Calculated properties

Compound & Space group & System & Method & Remark & Result \\
\hline
Ga₄Mo₃Ti₃ & Amm2 & - & LDA & - & N(E) within ~0.4 eV of EF 0.509 states/eV per atom \\
BaPtSi & P213 & neutral Si-on-Pt antisite, 24-atom cell & LDA & - & N(E) within ~0.4 eV of EF 0.359 states/eV per atom \\
Mo₃WSe₆Te₂ & Pm & - & optB88-vdW & doubtful & directionally averaged hole effective mass (harmonic mean) 0.827 m_e \\
Al₂Se₂ClBr & Pmm2 & antimony incorporated on the selenium sublattice (SbSe) (site 1 of 2), under -1.2% of biaxial strain in the (001) plane (on the ordered crystal's own axes), 6.25% Sb & PBE+D3(BJ) & - & cell parameter a 3.487 Å; b 5.110 Å; unit-cell parameter c 7.558 Å; ⟨d⟩ from the doped site to its 4 NNs 2.680 Å; ΔV_atom/V_atom 0.962 % \\
Al₃Ga₂In₃N₈ & Cm & - & vdW-DF & - & volume per atom 13.4 A^3/atom \\
tungsten monophosphide & P-6m2 & neutral tungsten vacancy (VW), 36-atom cell, P-rich & r²SCAN & - & defect formation enthalpy ΔHf 0.08 eV \\
Ge2PBr & - & Si substituting for P in a sheet, under +2% of biaxial strain in its plane, 1 in 8 & MACE-MPA-0 (machine-learned potential) & - & substitution energy 0.40 eV \\
Co₃FeMn₂P₃ & Amm2 & - & PBE & doubtful: the average over energy may be far from the value at the Fermi level itself, and can even change the other way & N(E) within ~0.4 eV of EF 0.607 states/eV per atom; degree of spin polarisation around EF -31.94 % \\
Zr₃Mg & Pm-3m & (111) surface plane, 10.2 Å film & PW91 & - & N(E) within ~0.2 eV of EF 1.258 states/eV per atom \\
NbTa₂C₃ & I4/mmm & neutral carbon vacancy (VC) (next to 1 Nb and 5 Ta), 30-atom cell, from the pure elements & PBEsol & - & defect formation enthalpy ΔHf 0.60 eV \\
AuNa₂ & I4/mcm & (101) surface plane, 4.4 Å film & PBEsol & - & γ_surf 0.40 J m⁻² \\
In4Ga2As3Sb3 & Cm & - & PET-MAD-S 1.6 (machine-learned potential) & - & bulk modulus B0 49 GPa \\
Lu3In2N5 & C2/m & neutral N vacancy (site 3 of 3), 30-atom cell, from the pure elements & PET-OMAD-S (machine-learned potential) & - & defect formation enthalpy ΔHf 1.25 eV \\
ordered Mg₀.₈Zn₀.₂O & C2/m & - & SevenNet-l3i5+D3(BJ) (machine-learned potential) & - & volume per atom 9.4 A^3/atom \\
ordered MoS₁.₅Se₀.₅ & Pm & 2D sheet, 1 layer & SCAN & doubtful & electron affinity χ 4.54 eV \\
CrTiN₂ & P4/mmm & (110) surface plane, 6.3 Å film & PBE & - & average nearest-neighbour interatomic distance 2.063 Å; height difference between the highest and lowest nuclei in the film 4.281 Å; minimum atomic pair distance r_min 1.981 Å \\